| Crystal | Theory | Remark | E(Ru_Rh + V_Rh pair) − E(most stable Ru state there) [eV] |
|---|---|---|---|
| bulk diffusion of Ru in Rh | GGA-PBEsol | the same calculation in r2SCAN missed its lab check; not relaxed in its magnetic state | 2.03 |